DFT results

Ca1 Sc2 Zn9 (space group No. 12), aluminum dopant on a zinc site (site 2 of 3), 1 in 27 | DFT-HSE06 | substitution energy 0.0 eV
Al3 B2 In1 P6 (space group No. 1), neutral phosphorus vacancy (site 1 of 6), 24-atom cell, from the pure elements | optB88-vdW (remark: doubtful: it includes the strain energy of another functional's geometry) | formation energy 3.4 eV